Within ωB97X-D3(BJ), the gas-phase reaction AlH(CH3)2 + CH3SH → AlH(CH3S)(CH3) + CH4 is found to have a new Al–S bond length in the first product of 2.17 angstrom, a MBO(Al–S) for the new bond in the first product of 1.23, a Hirshfeld partial charge on the Al atom of the first product of 0.48 e, a new H–C bond length in the second product of 1.10 angstrom and a MBO of the newly formed H–C bond in product 2 of 1.00.